Relaxed structures from a DFT study of an Al vacancy near the interface of SiO2 on the polar faces of Al0.25Ga0.75N

They can include metastable forms and reference structures, such as a clean host or a free molecule. Learned potentials proposed many of the starting structures, and made any amorphous part.

A periodic cell (Al19Ga59H6N75O73Si33, charge +4, net moment 1 μB), relaxed in HSE06:
265
Lattice="11.4786 0 0 -0.4415 11.4701 0 0.8757 -0.6175 24.9292" pbc="T T T"
N 2.242 8.824 0.314
Ga 4.083 9.345 0.436
N 8.436 7.195 0.512
N 4.631 11.138 0.585
N 9.382 4.156 0.68
N 6.229 4.859 0.704
N 3.248 5.699 0.662
N 0.128 6.444 0.674
N 5.381 7.862 0.693
N 1.882 0.395 0.848
N 1.016 3.381 0.834
N 10.363 1.12 0.938
N 7.229 1.891 0.879
N 4.12 2.696 0.942
N 10.755 9.536 0.868
N 7.747 10.268 0.9
Ga 8.005 5.392 1.222
Ga 1.899 7.02 1.169
Ga 10.264 7.695 1.219
Al 1.053 10.055 1.228
Ga 6.794 0.083 1.343
Ga 3.724 0.859 1.275
Ga 11.141 4.691 1.295
Al 4.976 6.108 1.288
Ga 7.111 8.483 1.339
Al 0.588 1.64 1.431
Ga 9.023 2.393 1.39
Ga 2.761 3.966 1.389
Al 9.486 10.842 1.407
Ga 5.903 3.155 1.479
N 8.039 5.466 3.242
N 4.936 5.915 3.175
N 1.976 7.012 3.208
N 10.242 7.727 3.217
N 1.131 9.985 3.173
N 6.828 0.115 3.305
N 3.733 0.864 3.272
N 0.656 1.633 3.303
N 9.016 2.421 3.342
N 2.792 3.997 3.339
N 11.178 4.684 3.258
N 9.461 10.804 3.297
N 5.926 3.186 3.405
N 7.038 8.498 3.46
Ga 1.962 0.336 3.891
Ga 10.365 1.143 3.926
Ga 4.119 2.716 3.945
Ga 1.024 3.425 3.937
Ga 9.418 4.217 3.927
Al 6.373 4.933 3.932
Al 3.214 5.732 3.912
Ga 0.123 6.447 3.865
Ga 10.752 9.505 3.864
Ga 7.286 1.934 3.976
Ga 8.539 7.177 3.975
Al 2.038 8.646 4.005
Ga 7.733 10.388 3.989
Ga 5.141 -0.057 4.062
N 5.798 8.518 4.104
N 5.722 8.408 5.359
N 1.98 0.348 5.823
N 6.381 4.972 5.82
N 3.28 5.766 5.808
N 0.251 6.458 5.829
N 2.466 8.737 5.785
N 10.841 9.514 5.803
N 10.373 1.128 5.855
N 7.246 1.843 5.9
N 4.15 2.665 5.878
N 1.022 3.449 5.865
N 9.482 4.225 5.87
N 8.616 7.227 5.888
N 7.713 10.363 5.903
N 4.648 11.065 5.901
Al 4.161 9.324 6.402
Ga 3.699 0.885 6.54
Ga 0.651 1.635 6.505
Ga 9.045 2.408 6.488
Ga 5.948 3.139 6.524
Ga 2.778 3.924 6.49
Al 11.223 4.702 6.478
Al 1.972 6.964 6.472
Ga 10.397 7.747 6.509
Ga 7.394 8.553 6.537
Ga 1.083 10.076 6.517
Ga 9.531 10.817 6.496
Al 6.852 0.115 6.555
Ga 8.143 5.453 6.578
Ga 4.978 5.908 6.651
N 11.234 4.677 8.348
N 1.979 6.963 8.329
N 4.249 9.213 8.28
N 6.815 0.112 8.409
N 0.703 1.578 8.428
N 9.029 2.384 8.388
N 5.911 3.23 8.449
N 2.855 3.924 8.401
N 10.34 7.78 8.43
N 7.186 8.482 8.439
N 1.131 10.097 8.439
N 9.508 10.764 8.403
N 3.721 0.89 8.451
N 8.082 5.44 8.496
N 5.099 6.229 8.51
Ga 2.442 8.754 8.945
Ga 10.362 1.102 9.023
Al 4.162 2.682 8.988
Ga 0.169 6.464 8.999
Ga 7.728 10.293 9.047
Al 2.008 0.377 9.113
Ga 7.266 1.917 9.075
Ga 1.067 3.389 9.086
Ga 9.476 4.16 9.061
Ga 3.282 5.683 9.106
Ga 8.578 7.235 9.144
Ga 4.613 11.044 9.055
Al 6.388 4.932 9.204
Al 5.477 8.015 9.158
Ga 10.839 9.543 9.153
N 4.132 2.737 10.8
N 10.344 1.114 10.902
N 0.209 6.494 10.902
N 2.418 8.688 10.854
N 7.755 10.289 10.936
N 2.051 0.398 11.036
N 7.296 1.92 11
N 1.03 3.309 11.011
N 9.48 4.105 10.952
N 3.238 5.73 11.043
N 4.574 11.02 11.011
N 6.357 4.93 11.123
N 8.583 7.245 11.059
N 5.389 8.078 11.118
N 10.89 9.588 11.121
Al 1.919 6.968 11.269
Ga 6.845 0.106 11.538
Ga 3.866 1.017 11.579
Al 0.591 1.532 11.605
Al 9.071 2.369 11.591
Ga 5.859 3.079 11.631
Ga 11.237 4.673 11.581
Ga 9.487 10.836 11.634
Ga 2.788 3.888 11.689
Ga 8.208 5.409 11.7
Ga 7.264 8.541 11.703
Al 3.989 9.338 11.676
Ga 1.243 10.062 11.655
Ga 5.017 6.22 11.835
Ga 10.376 7.744 11.792
O 5.069 1.946 13.035
O 2.672 9.744 13.1
O 11.732 0.887 13.19
H 2.847 3.786 13.205
O 6.95 -0.097 13.295
O 9.359 2.114 13.266
O 11.412 5.168 13.297
H 10.562 7.857 13.31
O 8.73 5.242 13.395
O 7.549 8.899 13.459
O 4.997 6.054 13.639
O 9.096 11.022 13.721
Si 10.328 1.059 13.992
Si 7.505 10.386 14.059
Si 10.106 5.23 14.236
O 3.248 7.678 14.581
Si 5.192 2.251 14.665
Si 2.986 9.259 14.694
O 6.367 3.389 14.771
O 4.379 10.018 14.9
Si 4.125 6.351 14.971
O 3.712 2.693 15.127
O 10.17 3.971 15.228
O 2.997 5.206 15.215
O 10.091 6.538 15.214
O 10.651 1.431 15.516
O 5.599 0.985 15.554
O 6.909 10.45 15.564
O 1.152 3.218 15.695
Si 2.682 3.733 15.819
O 1.855 9.528 15.806
O 7.739 5.571 15.892
Si 5.359 10.888 15.852
Si 11.072 2.933 16.041
Si 7.102 4.063 16.074
O 5.009 6.585 16.341
Si 8.923 6.648 16.311
O 8.602 8.242 16.535
O 10.874 9.636 16.631
O 8.117 3.005 16.75
O 5.893 4.27 17.133
Si 0.918 9.373 17.142
O 4.86 10.549 17.338
O 2.983 3.777 17.38
Si 9.438 9.371 17.354
O 10.604 3.042 17.595
O 8.581 10.72 17.641
Si 5.556 5.759 17.669
O 9.43 6.164 17.772
O 1.026 7.911 17.879
Si 9.046 2.953 18.088
O 1.372 10.51 18.226
O 6.883 6.258 18.51
Si 3.098 4.606 18.734
O 4.352 5.633 18.731
Si 5.344 -0.464 18.882
O 8.852 1.573 18.883
Si 8.389 5.752 18.939
O 9.858 8.898 18.857
Si 8.438 0.029 18.955
O 1.779 5.519 18.952
O 4.45 0.876 19.108
O 8.552 4.144 19.088
O 6.864 -0.077 19.169
Si 1.333 7.042 19.23
Si 1.631 -0.383 19.736
O 3.344 3.428 19.804
O 4.426 9.717 19.774
O 2.05 1.163 19.941
Si 3.525 1.848 20.03
O 2.56 7.793 19.971
Si 9.911 9.835 20.179
O 11.152 10.856 20.216
O 8.868 6.464 20.319
O 11.547 6.895 20.265
O 8.611 10.77 20.276
Si 3.215 9.094 20.639
O 2.107 10.256 20.784
Si 10.155 7.132 21.027
O 9.978 8.716 21.339
O 4.26 1.885 21.485
O 5.764 -0.254 21.998
O 3.56 8.634 22.195
Si 5.189 1.151 22.526
O 10.108 6.496 22.588
O 1.402 7.324 23.2
O 6.421 1.848 23.348
O 5.306 4.069 23.253
O 11.451 4.229 23.278
O 2.711 4.739 23.29
O 7.409 6.235 23.312
O 10.142 1.866 23.431
O 8.751 4.074 23.38
Si 2.539 8.399 23.422
Ga 6.1 10.517 23.412
O 1.523 0.912 23.541
O 4.737 6.522 23.454
O 8.27 -0.568 23.582
Ga 1.124 5.566 23.599
O 8.563 8.316 23.58
O 5.867 8.696 23.558
O 1.896 9.882 23.642
O 4.124 0.596 23.706
Ga 7.003 3.62 23.66
Si 8.949 6.746 23.664
Si 10.178 3.426 23.779
Si 4.175 5.023 23.778
Si 6.173 7.14 23.805
O 10.356 10.272 23.762
Ga 11.263 0.56 23.864
Si 2.69 -0.055 24.004
Si 8.865 9.803 24.047
H 1.911 2.732 24.739
H 8.089 1.253 24.784
H 11.57 9.018 24.778
H 5.094 2.112 24.856

A periodic cell (Al39Ga118H12N150O146Si66, charge +4, net moment 1 μB), relaxed in HSE06:
531
Lattice="11.0371 11.4701 0 -11.9201 11.4701 0 0.8757 -0.6175 24.9292" pbc="T T T"
N 2.242 8.833 0.315
N -2.981 7.17 0.472
N -9.175 8.832 0.451
Ga 4.08 9.359 0.455
N -3.487 18.672 0.531
N -6.854 11.051 0.585
N 4.632 11.154 0.591
N -2.083 4.148 0.676
N 3.258 5.689 0.662
N 0.152 6.441 0.668
N -6.053 7.925 0.684
N 5.377 7.872 0.706
N -2.527 15.637 0.696
N -5.685 16.331 0.717
N 5.795 16.363 0.737
N 2.847 17.197 0.726
N -0.299 17.92 0.719
N 1.023 3.375 0.836
N -0.726 9.56 0.839
N -3.694 10.309 0.84
N 1.439 11.88 0.845
N -1.113 1.115 0.948
N 7.747 10.282 0.912
N -10.034 11.874 0.874
N -1.551 12.609 0.926
N -4.69 13.359 0.868
N 6.786 13.379 0.884
N 3.682 14.184 0.945
N 0.587 14.871 0.854
N -1.162 21.013 0.876
N -7.788 14.149 0.951
Ga -3.452 5.406 1.231
Ga 1.912 7.013 1.179
Ga -1.197 7.705 1.2
Ga -7.38 9.29 1.21
Al 1.044 10.069 1.226
Ga -3.909 16.866 1.245
Ga -0.328 4.688 1.299
Al 4.982 6.104 1.299
Ga -4.26 8.503 1.291
Al -10.415 10.055 1.283
Ga -5.128 11.536 1.337
Ga -8.17 12.296 1.308
Ga 3.279 12.354 1.283
Ga -0.772 16.174 1.341
Ga 1.471 18.511 1.263
Ga -1.64 19.176 1.253
Ga -2.452 2.395 1.401
Ga 2.775 3.943 1.402
Ga 7.116 8.493 1.356
Al 9.496 10.838 1.436
Al -2 10.861 1.412
Ga 6.358 11.575 1.359
Al 0.144 13.132 1.44
Ga -2.91 13.863 1.4
Ga 2.334 15.467 1.415
Al 4.576 17.648 1.37
Al 0.595 1.635 1.45
Ga -6.01 14.611 1.488
Ga 5.462 14.656 1.493
N -3.433 5.452 3.229
N 4.938 5.905 3.182
N 1.992 7.008 3.207
N -1.193 7.721 3.194
N -4.308 8.481 3.246
N -7.364 9.225 3.218
N 1.133 9.992 3.163
N -1.684 19.202 3.235
N 0.666 21.451 3.207
N 0.642 1.635 3.316
N -2.47 2.419 3.348
N 2.801 3.977 3.347
N -0.299 4.68 3.256
N -2.033 10.807 3.292
N 9.463 10.795 3.317
N -5.137 11.546 3.293
N 6.381 11.602 3.313
N -8.183 12.316 3.285
N 3.282 12.348 3.272
N 0.201 13.115 3.309
N -2.936 13.881 3.347
N -0.75 16.169 3.29
N -3.888 16.936 3.253
N 4.568 17.695 3.274
N 1.522 18.494 3.256
N -5.995 14.644 3.407
N 5.472 14.691 3.41
N 2.358 15.491 3.353
N 7.027 8.504 3.467
Ga -0.752 9.508 3.844
Ga -1.121 1.14 3.933
Ga 1.026 3.419 3.935
Ga -2.076 4.228 3.92
Al -5.15 5.003 3.918
Al 3.216 5.711 3.91
Ga 0.117 6.444 3.857
Ga -2.969 7.223 3.888
Al -6.047 7.994 3.863
Ga -3.82 10.267 3.907
Ga -6.894 11.011 3.917
Ga -9.952 11.79 3.88
Ga 1.506 11.817 3.884
Ga -1.585 12.601 3.921
Ga -7.789 14.104 3.937
Ga 0.589 14.916 3.947
Ga -2.509 15.672 3.932
Al -5.549 16.377 3.933
Al 2.823 17.244 3.908
Ga -0.268 17.956 3.883
Al 1.956 20.233 3.887
Ga -1.111 20.97 3.881
Al 2.022 8.645 3.996
Ga 7.734 10.402 3.997
Ga -4.688 13.311 3.96
Ga 6.826 13.442 3.985
Ga 3.672 14.213 3.953
Ga -3.371 18.644 3.981
N 5.788 8.53 4.097
Ga 4.691 11.434 4.062
N 5.701 8.415 5.354
N 3.263 5.763 5.808
N 0.226 6.462 5.824
N -2.925 7.251 5.837
N -6.04 8.031 5.774
N 2.446 8.736 5.779
N -0.664 9.511 5.787
N -9.961 11.815 5.824
N 1.521 11.817 5.817
N -5.553 16.432 5.821
N 5.906 16.455 5.811
N 2.812 17.234 5.808
N 1.985 20.214 5.811
N -1.115 20.988 5.823
N 1.008 3.449 5.865
N -2.011 4.23 5.864
N -3.826 10.304 5.862
N 7.688 10.372 5.911
N -6.857 11.008 5.881
N 4.628 11.073 5.898
N -1.575 12.58 5.853
N 9.909 12.603 5.863
N -4.694 13.291 5.895
N 6.775 13.334 5.906
N -7.783 14.121 5.88
N 3.69 14.139 5.881
N 0.572 14.917 5.874
N -2.46 15.683 5.876
N -0.226 17.922 5.852
N -3.33 18.695 5.896
Al 4.143 9.329 6.382
Al 1.516 18.461 6.431
Ga 0.647 1.622 6.488
Ga 2.772 3.901 6.471
Al -0.276 4.702 6.46
Ga -3.379 5.475 6.521
Al 1.946 6.96 6.457
Ga -1.158 7.748 6.465
Ga -4.284 8.507 6.499
Ga 7.373 8.557 6.526
Al -7.313 9.254 6.457
Ga 1.046 10.078 6.492
Ga -2.031 10.784 6.45
Ga 9.519 10.816 6.491
Al -5.13 11.539 6.489
Al 6.389 11.607 6.546
Ga -8.199 12.296 6.488
Ga 3.236 12.373 6.526
Ga 0.184 13.108 6.485
Ga -2.909 13.859 6.466
Ga 8.579 13.89 6.474
Ga -5.989 14.582 6.503
Ga 5.475 14.687 6.505
Ga 2.348 15.455 6.47
Al -0.712 16.171 6.466
Ga 4.589 17.73 6.507
Ga -1.537 19.218 6.5
Ga 0.654 21.506 6.475
Ga 4.964 5.897 6.636
Ga -3.792 16.916 6.568
N -0.265 4.676 8.335
N 1.96 6.962 8.32
N 4.231 9.213 8.267
N -0.712 16.142 8.344
N 1.511 18.437 8.326
N 0.677 1.582 8.422
N 2.837 3.923 8.392
N -1.168 7.777 8.4
N 7.163 8.485 8.435
N -7.277 9.235 8.365
N -10.383 10.099 8.432
N 1.106 10.096 8.42
N -2.004 10.763 8.376
N 9.477 10.771 8.406
N -5.132 11.575 8.378
N 6.35 11.588 8.405
N -8.222 12.359 8.433
N 3.256 12.359 8.444
N 0.238 13.046 8.417
N -2.915 13.852 8.377
N 8.563 13.86 8.381
N -6.029 14.697 8.44
N 5.448 14.705 8.445
N 2.39 15.394 8.393
N -1.609 19.249 8.431
N -3.418 5.448 8.465
N 5.081 6.227 8.5
N -6.396 6.251 8.493
N -4.317 8.483 8.456
N -3.86 16.91 8.493
Ga 2.419 8.758 8.91
Ga 1.968 20.232 8.938
Ga -2.038 4.175 9.028
Ga 0.136 6.468 8.96
Ga -3.789 10.28 9.008
Ga 7.701 10.297 9.03
Ga -6.892 11.04 9.037
Ga 4.59 11.048 9.034
Ga -1.583 12.565 8.986
Ga 9.897 12.581 9.001
Ga -4.679 13.366 9.037
Al -7.779 14.139 8.959
Al 3.7 14.163 8.96
Ga -2.465 15.624 9.041
Ga 2.857 17.165 9.043
Ga -0.286 17.933 8.968
Ga 1.046 3.39 9.059
Ga 3.266 5.677 9.082
Ga -2.941 7.245 9.11
Al 5.457 8.012 9.14
Ga -0.676 9.539 9.102
Al -9.934 11.841 9.073
Al 1.54 11.848 9.082
Ga 6.795 13.405 9.051
Ga 0.615 14.863 9.054
Al 5.901 16.434 9.146
Ga -3.362 18.704 9.13
Ga -1.1 21.015 9.124
Al -6.032 8.013 9.156
Al -5.551 16.394 9.184
N 2.398 8.691 10.824
N -7.81 14.204 10.784
N 3.67 14.202 10.782
N -2.019 4.109 10.928
N 0.186 6.495 10.869
N -3.75 10.292 10.916
N 7.727 10.291 10.928
N -1.594 12.583 10.878
N 9.879 12.589 10.89
N -2.463 15.574 10.941
N -0.258 17.959 10.885
N 1.944 20.159 10.867
N 1.013 3.312 10.993
N 3.221 5.731 11.028
N -2.914 7.245 11.041
N -6.923 11.028 11.014
N 4.554 11.018 11
N -9.899 11.866 11.014
N 1.586 11.862 11.014
N -4.643 13.385 10.975
N 6.833 13.392 10.986
N 0.571 14.778 10.989
N 2.783 17.196 11.014
N -6.11 8.083 11.137
N 5.369 8.076 11.109
N -0.615 9.585 11.083
N -5.584 16.398 11.113
N 5.896 16.406 11.098
N -3.363 18.715 11.052
N -1.058 21.057 11.108
Al 1.897 6.968 11.214
Al 1.461 18.428 11.213
Ga -0.262 4.677 11.542
Ga -5.098 11.576 11.52
Ga 6.379 11.584 11.523
Ga -8.087 12.476 11.53
Ga 3.398 12.485 11.541
Ga -0.699 16.141 11.549
Al 0.571 1.535 11.576
Ga -10.261 10.06 11.626
Ga 1.213 10.054 11.599
Ga -2.019 10.833 11.577
Ga 9.465 10.837 11.591
Al 0.129 13.007 11.573
Al -2.872 13.834 11.56
Al 8.606 13.847 11.568
Ga -6.078 14.542 11.601
Ga 5.396 14.561 11.592
Ga 2.769 3.886 11.668
Ga -3.296 5.412 11.667
Ga -4.237 8.543 11.682
Ga 7.245 8.543 11.691
Al -7.509 9.34 11.662
Al 3.967 9.334 11.652
Ga 2.329 15.368 11.655
Ga -3.731 16.877 11.682
Ga 4.998 6.217 11.817
Ga -1.126 7.744 11.753
Ga 4.552 17.694 11.804
Ga -1.559 19.211 11.766
O -6.84 13.447 13.032
O 4.608 13.428 13.024
O 2.671 9.704 13.084
O -8.808 9.77 13.112
O 0.24 0.918 13.177
H 2.828 3.798 13.188
O -0.194 12.388 13.172
O -2.581 13.591 13.242
H 2.383 15.249 13.175
O -0.08 5.173 13.264
H -0.909 7.862 13.269
O -4.97 11.389 13.283
O 6.494 11.392 13.285
O 8.894 13.601 13.251
O -0.534 16.616 13.278
H -1.385 19.316 13.287
O -2.764 5.237 13.37
O -3.933 8.909 13.444
O -3.218 16.729 13.391
O 7.526 8.915 13.452
O 4.989 6.064 13.632
O 4.535 17.522 13.62
O -2.384 11.029 13.707
O 9.081 11.038 13.722
Si -3.973 10.397 14.036
Si 7.493 10.405 14.044
Si -1.606 12.537 13.959
Si 9.869 12.547 13.967
Si -1.385 5.24 14.199
Si -1.835 16.698 14.213
O 3.272 7.686 14.64
Si 4.739 13.736 14.643
O 2.799 19.163 14.581
Si -8.486 9.276 14.69
Si 2.985 9.262 14.681
Si -6.716 13.729 14.655
O 5.914 14.876 14.746
O -5.544 14.869 14.794
O -7.086 10.019 14.919
O 4.36 10.056 14.89
Si 3.671 17.831 14.947
Si 4.144 6.35 14.98
O -8.198 14.164 15.128
O 3.269 14.181 15.14
O -1.296 3.998 15.215
O 3.012 5.208 15.235
O -1.405 6.554 15.173
O -1.774 15.445 15.221
O 2.537 16.693 15.204
O -1.824 18.002 15.203
O -0.836 1.453 15.495
O -4.555 10.463 15.55
O -1.285 12.907 15.49
O 6.897 10.466 15.555
O -6.315 12.462 15.55
O 5.155 12.481 15.551
O 1.161 3.228 15.708
O 0.698 14.694 15.661
Si 2.697 3.731 15.826
O -9.594 9.54 15.834
O 1.841 9.536 15.782
Si 5.35 10.912 15.84
Si 2.223 15.221 15.804
O -3.758 5.592 15.859
Si -6.101 10.897 15.855
O -4.164 17.035 15.917
Si -0.406 2.949 16.023
Si -0.858 14.405 16.013
Si 6.65 15.552 16.041
Si -4.799 15.524 16.092
O -6.478 6.592 16.318
O 5.045 6.564 16.347
Si -2.567 6.663 16.276
Si -2.975 18.117 16.315
O 8.633 8.244 16.538
O -2.879 8.255 16.515
O -0.606 9.648 16.62
O 7.673 14.499 16.712
O -1.005 21.103 16.655
O -3.788 14.459 16.763
Si 0.918 9.375 17.124
O 5.446 15.75 17.11
O -5.995 15.727 17.168
Si 0.52 20.857 17.176
Si -2.045 9.381 17.342
O 4.853 10.561 17.327
O 3.013 3.763 17.386
Si 9.469 9.374 17.358
O -6.574 10.56 17.352
O 2.485 15.283 17.372
O -0.883 3.052 17.576
O -2.903 10.727 17.64
O 8.609 10.727 17.622
O -1.298 14.509 17.578
Si 5.108 17.24 17.642
Si 5.585 5.75 17.683
O -2.056 6.162 17.728
O -2.462 17.641 17.775
O 1.027 7.911 17.859
O 0.634 19.405 17.931
Si -2.445 2.97 18.055
Si -2.848 14.416 18.092
O 1.392 10.512 18.2
O -10.072 10.533 18.253
O -4.599 6.273 18.472
O 6.912 6.258 18.523
Si 3.123 4.596 18.74
O 4.377 5.628 18.741
Si 2.654 16.089 18.736
O 3.91 17.112 18.707
O -1.619 8.896 18.834
O 8.381 13.057 18.839
O 1.806 5.518 18.923
Si -3.094 5.768 18.906
Si -6.555 11.015 18.901
Si 4.912 10.999 18.878
Si 8.011 11.503 18.933
O -3.027 13.04 18.896
Si -3.497 17.225 18.947
O -2.052 20.382 18.866
Si -3.466 11.499 18.972
O 1.352 17.009 19.01
O -2.94 4.157 19.056
O 4.04 12.35 19.111
O -7.46 12.352 19.101
O -3.334 15.616 19.086
Si 1.335 7.034 19.21
O -5.04 11.426 19.19
O 6.442 11.351 19.151
Si 0.934 18.542 19.294
Si 1.201 11.09 19.712
O 3.364 3.426 19.817
O -7.033 9.731 19.79
O 4.426 9.712 19.767
Si -10.246 11.088 19.777
O 2.93 14.895 19.778
O 2.557 7.796 19.95
O 1.631 12.634 19.913
O 2.086 1.166 19.987
Si 3.107 13.319 20.03
O 2.167 19.273 20.035
Si -8.352 13.317 20.065
O 0.066 6.851 20.225
Si -1.547 9.822 20.167
Si 9.931 9.853 20.188
O -0.32 10.865 20.163
O 11.187 10.851 20.23
O -2.613 6.487 20.27
O -2.848 10.752 20.275
O 8.647 10.811 20.259
O -3.017 17.936 20.322
O -0.35 18.41 20.305
Si 3.213 9.089 20.636
Si -8.207 9.105 20.715
O -9.336 10.256 20.821
O 2.108 10.256 20.762
Si -1.317 7.105 21.013
Si -1.752 18.622 21.06
O -1.431 8.696 21.304
O -1.961 20.206 21.345
O -7.577 13.353 21.486
O 3.828 13.362 21.483
O 5.352 11.25 22.018
O -6.149 11.19 22.087
O 3.557 8.629 22.181
O -7.834 8.666 22.25
O -1.391 6.433 22.533
Si 4.762 12.652 22.547
Si -6.683 12.609 22.572
O -1.812 17.998 22.608
O 1.416 7.322 23.192
O -5.311 8.623 23.166
O -6.577 15.598 23.228
O 4.889 15.629 23.249
O -0.009 4.224 23.277
O 2.731 4.745 23.272
O 7.398 6.258 23.316
O -0.456 15.772 23.297
O 1.115 18.786 23.267
O -1.297 1.86 23.42
O -2.712 4.047 23.37
O -4.071 6.238 23.402
Si 2.546 8.403 23.43
O -5.471 13.364 23.359
O -1.747 13.406 23.399
O 5.966 13.382 23.363
O -3.146 15.615 23.41
O 2.305 16.168 23.373
O 1.54 0.86 23.53
O 4.723 6.551 23.475
Ga -5.453 10.36 23.509
Ga 6.092 10.542 23.456
O 1.092 12.4 23.528
O 4.25 18.067 23.539
Si 2.263 19.85 23.549
Ga 1.141 5.56 23.613
O -2.731 8.326 23.561
O 8.559 8.32 23.602
O 5.858 8.714 23.568
O 1.922 9.896 23.626
O -3.713 10.904 23.584
O 7.83 10.905 23.586
Si -2.517 6.743 23.651
O -9.48 9.854 23.698
O 10.354 10.267 23.746
O -1.136 10.353 23.65
O -7.797 12.126 23.733
O 3.688 12.079 23.705
Ga -4.897 15.115 23.687
Ga 6.566 15.181 23.704
Ga 0.75 17.052 23.677
Si -2.976 18.215 23.691
Si -1.285 3.418 23.784
Si 4.19 5.034 23.782
Si -5.319 7.223 23.833
Si 6.166 7.159 23.823
Si -1.718 14.95 23.802
Ga -0.195 0.547 23.886
Ga -0.659 12.078 23.862
Si 3.759 16.546 23.851
Si -2.612 9.849 23.997
Si -9.195 11.403 24.04
Si 2.249 11.433 24.007
Si 8.868 9.81 24.063
H 1.922 2.718 24.741
H 0.069 9.052 24.751
H -3.846 12.702 24.773
H 7.641 12.751 24.79
H 1.486 14.243 24.759
H -0.324 20.487 24.785
H -6.821 13.557 24.867
H 4.662 13.608 24.86
